Computed values

DFT (r2SCAN) gives BaSr2In6O12 in P-6, No. 174 a maximum phonon frequency of 597 1/cm, an ωLO,max at Γ of 595 1/cm, a mean phonon frequency of 291 1/cm, a TD derived from the average phonon frequency of 559 K, a largest frequency gap in the phonon band structure of 0 1/cm and an energy of zero-point lattice vibrations of 54.2 meV/atom.
r2SCAN+rVV10 gives CuZnMnSnSe4 in I-4, No. 82 (at 300 K) a cubic anharmonicity of the forces at classical thermal amplitudes as a percentage of the harmonic term of 24, a percentage share of four-phonon interactions in the scattering of heat-conducting phonons of 13 and a percentage contribution of tunneling to thermal conductivity of 12.
r2SCAN+rVV10 gives BaCa3Se4 in P63/mmc, No. 194 a mean Ba on-site force constant of 85 N/m, a mean Ca on-site force constant of 75 N/m and a mean Se on-site force constant of 79 N/m.
HSE06 + spin-orbit coupling predicts that hexagonal sodium bismuthide in P63/mmc, No. 194 has an intrinsic Seebeck coefficient at 300 K of -31 μV K⁻¹, an intrinsic Seebeck coefficient at 600 K of -45 μV K⁻¹ and an intrinsic Seebeck coefficient at 900 K of -50 μV K⁻¹.